DFT results

MACE-MPA-0 (machine-learned potential) run on Ba2CaO9Sn3 (space group Amm2) finished: formation energy = -2.30 eV per atom
r²SCAN run on AlGaSb2 (space group C2/m) (remark: doubtful: the k-mesh, or the interpolation on it, may be too coarse) finished: density of states N(E) averaged over approximately EF ± 0.2 eV = 0.324 states/eV per atom, Fermi-surface average of vF = 10.30 10⁵ m/s
GFN1-xTB (tight binding) run on In3Ga2AlN6 (space group P3m1) finished: K0 = 86 GPa
PET-OMat-S (machine-learned potential) run on BGa2P4Sc (space group Pm) finished: atomic volume = 19.5 Å3/atom
HSE run on Ge2SbScTe5 (space group P3m1), under biaxial strain of +2.4% in the (0001) plane, other dimensions fixed finished: calculated Eg (direct) = 0.757 eV
MACE-MPA-0 (machine-learned potential) run on Cu6MgO7 (space group C2/m) finished: atomic volume = 9.6 Å3/atom
GGA-PBE run on CN3Zr6 (space group R3), ε_[0001] = +1.5%, uniaxial finished: a-axis lattice constant = 5.660 angstrom, c lattice constant = 16.07 angstrom, density ρ = 6.720 g/cm3, mean distance to the closest neighbouring atom = 2.283 angstrom, minimum first-shell coordination distance d_min of Zr = 2.277 angstrom, maximum first-shell Zr–neighbour separation r_max = 2.333 angstrom
PBE0 run on S2W (space group P63/mmc), ε_[11-20] = +2%, uniaxial finished: calculated Eg = 2.13 eV [expt.: unstrained S2W (2H, P63/mmc): band gap 1.4 eV (bulk, indirect)]